[HSE06] AlN, Ta-for-Al substitution (TaAl): Ta–N nearest-neighbour bond length for charge +2 = 1.93 angstrom, tantalum displacement from the lattice site in the +2 charge state = 0.05 angstrom, Ta–N nearest-neighbour bond length for charge +1 = 1.96 angstrom, tantalum displacement from the lattice site in the +1 charge state = 0.18 angstrom, Ta–N nearest-neighbour bond length for charge 0 = 2.04 angstrom, tantalum displacement from the lattice site in the 0 charge state = 0.30 angstrom